RPBE//r2SCAN+rVV10 gives the reaction O-SiH3* + H2O → O-SiH2(OH)* + H2 (co-reactant's ligand exchange; following O-H* + SiH3(NiPr2) → O-SiH3* + HNiPr2; the grafted Si is bonded to one O of the surface) on amorphous SiO2 with 4.1 OH per nm² (1.45 nm² cell) (remark: not checked against measurements; one patch of a glass that a learned potential made) an adsorption energy before reaction (negative if bound) of -0.33 eV, a reaction energy (from the separated reactants to the separated products) of -1.02 eV, a reaction energy (from the separated reactants to the adsorbed products, before desorption) of -1.01 eV and a desorption energy of the gaseous product of -0.01 eV.

HSE06 (partly with r2SCAN force constants) + T-matrix and Boltzmann transport predicts that Ti at the Al position in cubic aluminum monophosphide (q = +1, without phonon-carrier scattering) (remark: the same calculation in r2SCAN missed its lab check on dopants that give free carriers; the defect's scattering is probably a little low) has a threshold defect concentration (lowering the lattice thermal conductivity at 300 K by 10%) of 1.1e+19 cm⁻³ and a threshold defect concentration (lowering the lattice thermal conductivity at 300 K by 50%) of 1.4e+20 cm⁻³.

r2SCAN-D4//ωB97X-D3(BJ) gives the gas-phase EI fragmentation SnHCl3 + e⁻ → [SnHCl2]⁺ + Cl + 2e⁻ (remark: not checked against measurements) a thermochemical threshold energy at 0 K of 11.99 eV.

B2GP-PLYP-D3(BJ)//ωB97X-D3(BJ) gives the gas-phase ion-pair formation e⁻ + Se(OH)2 → Se(OH)⁺ + OH⁻ + e⁻ (remark: not checked against measurements) a thermochemical threshold energy at 0 K of 10.15 eV.